Computed values

A neutral Va_S center in spinel Sc2MnS4 (28-atom cell, chemical potentials of the pure elements) was studied in PBEsol (remark: not the ground state; doubtful: the cell isn't fully relaxed), where its defect formation energy equals 3.73 eV.
A neutral Al_In center in ordered ZrIn0.5Al0.5 (#123) (32-atom cell, chemical potentials of the pure elements) was studied in MACE-MPA-0 (machine-learned potential), where its defect formation energy equals -0.08 eV.
A neutral Va_O center (3-fold site) in K3CaHP2O8 (#12) (30-atom cell, chemical potentials of the pure elements) was studied in MACE-MPA-0 (machine-learned potential), where its defect formation energy equals 4.94 eV.
A neutral Ta_Co center in TaCo2Cu (#123) (32-atom cell, chemical potentials of the pure elements) was studied in PBEsol, where its defect formation energy equals 2.06 eV.
A neutral Va_Nb center (8-fold site) in hexagonal Nb5Ge3 (32-atom supercell, Ge-rich conditions) was studied in PBEsol, where its defect formation energy equals 0.84 eV.
Within PBEsol, a neutral Sc vacancy in Sc2IrCo (Fm-3m) (32-atom cell, from the pure elements) is found to have a defect formation energy of 4.26 eV.
A neutral Va_Sb center (next to 2 Al and 2 In) in ordered In0.6Al0.4Sb (#119) (30-atom cell, chemical potentials of the pure elements) was studied in r2SCAN+rVV10 (remark: doubtful: it includes the strain energy of another functional's geometry), where its defect formation energy equals 3.16 eV.
A neutral Te vacancy (site 3 of 7) in Ge2Sb4STe7 (Cm) (42-atom cell, from the pure elements) was studied in r2SCAN+rVV10 (remark: doubtful: it includes the strain energy of another functional's geometry), where its defect formation energy equals 1.28 eV.
Within r2SCAN, a neutral O_i center in Ta4VN5 (#187) (40-atom cell, chemical potentials of the pure elements) is found to have a defect formation energy of 4.82 eV.
Within mBEEF, a neutral As_Al center (site 2 of 2) in ordered Ga0.75Al0.25P0.375As0.625 (#6) (32-atom cell, chemical potentials of the pure elements) (remark: doubtful: it includes the strain energy of another functional's geometry) is found to have a defect formation energy of 2.89 eV.
A neutral Va_Ta center in Ta2MnCo (#123) (32-atom cell, chemical potentials of the pure elements) was studied in r2SCAN, where its defect formation energy equals 3.63 eV.
Within LDA, a neutral Va_Pt center in B33 HfPt (24-atom supercell, Hf-rich conditions) (remark: doubtful: it includes the strain energy of another functional's geometry) is found to have a defect formation energy of 1.62 eV.
Within r2SCAN+D3(BJ)-ATM, a neutral Va_Zn center (site 4 of 4) in Hf3CuZn8 (#8) (36-atom cell, chemical potentials of the pure elements) is found to have a defect formation energy of 1.07 eV.
A neutral Va_N center in Zr8ZnN4 (#2) (26-atom cell, chemical potentials of the pure elements) was studied in HSE06 (remark: doubtful: it includes the strain energy of another functional's geometry), where its defect formation energy equals 4.08 eV.
Within r2SCAN+D3(BJ), a neutral Va_Ta center (site 2 of 2) in Hf3Ta2S3Se7 (#156) (45-atom cell, chemical potentials of the pure elements) (remark: doubtful) is found to have a defect formation energy of 3.59 eV.
Within r2SCAN+rVV10, a neutral Te_i center in BaFeTeO6 (#149) (27-atom cell, chemical potentials of the pure elements) (remark: doubtful: the run may have ended in a false, metastable or unconverged electronic or spin state) is found to have a defect formation energy of 2.02 eV.